r2SCAN+rVV10 gives an unsupported 8-cation-layer ZrO2 (011) slab cleaved from the monoclinic P21/c phase (with 3 H2O taken up on each face per 38 Å² cell) (remark: not checked against measurements) an effective coordination number (ECoN) of cation layer 1, counted from the surface (average of the two surfaces) of 6.6, an effective coordination number (ECoN) of cation layer 2, counted from the surface (average of the two surfaces) of 6.4, an effective coordination number (ECoN) of cation layer 3, counted from the surface (average of the two surfaces) of 6.6 and an effective coordination number (ECoN) of cation layer 4, counted from the surface (average of the two surfaces) of 6.6.
r2SCAN+rVV10 predicts that a free-standing (010) slab of antipolar orthorhombic (Pbca) Hf0.5Zr0.5O2 with 6 cation layers (indexed on a 10.0 × 5.2 × 5.1 Å cell, Hf and Zr in alternate planes, at -3% biaxial strain, bare) (remark: not checked against measurements) has an effective coordination number (ECoN) of cation layer 1, counted from the surface (average of the two surfaces) of 5.05, an effective coordination number (ECoN) of cation layer 2, counted from the surface (average of the two surfaces) of 6.65 and an effective coordination number (ECoN) of cation layer 3, counted from the surface (average of the two surfaces) of 6.8.